rev-vdW-DF2 predicts that the band of the Hf-Cl stretch of Cl bonded to Hf (2 modes per cell) at the reacting site after the step O-HfCl3* + H2Se → O-HfCl2(SeH)* + HCl (earlier: HfCl4 binds at O-H and loses Cl as HCl) on α-cristobalite SiO2(101) with 4.9 single silanols per nm² (1.6 nm² cell) (remark: such values missed their lab check in r2SCAN+rVV10; the product may have lower forms; less sure, as it couples to atoms that were held) has an intensity-weighted band center in the harmonic approximation of 350 cm-1. rev-vdW-DF2 predicts that the band of the N-H stretch of weakly hydrogen-bonded NH bonded to Hf and Si (one mode per cell) at the reacting site after the step N-H* + Hf(NMe2)4 → N-Hf(NMe2)3* + HNMe2 on β-Si<sub>3</sub>N<sub>4</sub>(10-10) surface terminated with 4.5 NH<sub>2</sub> and 4.5 NH per nm² (1.3 nm² cell) (remark: such values missed their lab check in r2SCAN+rVV10; the product may have lower forms) has a harmonic vibrational wavenumber ν̃ of 3401 cm-1.